Ni2(m-dobdc) (C8H2Ni2O6) / r2SCAN+rVV10 / distance between the nearest hydrogen and carbon atoms: 1.08 Å / distance between the nearest carbon and oxygen atoms: 1.26 Å / C–C nearest-neighbor distance: 1.38 Å / distance between the nearest nickel and oxygen atoms: 1.95 Å
LiNpSe2 (R-3m) / r2SCAN meta-GGA / average electron effective mass: 0.34 m_e
SnCaSr (P21/m, #11) / r2SCAN meta-GGA / theoretical bandgap energy: 0.54 eV
Pt2Ga3 (P-3m1) / r2SCAN meta-GGA / ρλ along the worst axis: 25.8 ×10⁻¹⁶ Ω m²